Computed values

Compound, System, Theory, Shortest bond from adsorbate N to surface In [Å], "Shortest hydrogen bond (N-H···F, from the adsorbate's H to the acceptor) [Å]", Largest change in N-H bond length on adsorption [Å]
"NH2 adsorbed on fluorinated bixbyite In2O3(111), with 3.4 bridging F per nm²", "coverage 0.56 per nm², intact", r2SCAN+rVV10, 2.25, 2.00, -0.008